Computed values

[DFT (PBEsol)] Cu3NbSe3Te (R3m): hole mass (harmonic mean over directions) = 0.484 m_e, shear modulus (Hill average) = 25.21 GPa, Young's modulus (Hill average) = 62.43 GPa, elastic constant C11 = 68.94 GPa, elastic constant C12 = 20.32 GPa
[rVV10] Mo2Re2S3Te5 (P3m1): lattice constant a = 3.467 Å, lattice constant c = 26.76 Å, density = 7.741 g/cm³, mean distance to the nearest neighbour = 2.626 Å